Q: What does r2SCAN ΔSCF on r2SCAN+rVV10 geometries give for a surface Hf atom (bonded to 6 O, and to C of the adsorbate; 0.8 Å below the adsorbate-free surface's top heavy atom) beside intact adsorbed AlEt3 on bare monoclinic HfO2(-111) (coverage 0.76 per nm²) (remark: its lab check passed, but had no case like this; less sure for a transition metal in a compound)?
A: The Hf 4f7/2 core-level shift with respect to the substrate line is 0.04 eV, the Hf 4f7/2 core-level shift excluding final-state screening, relative to the same line of the substrate is 0.05 eV and the ΔBE_final(Hf 4f7/2) vs. substrate peak is -0.01 eV.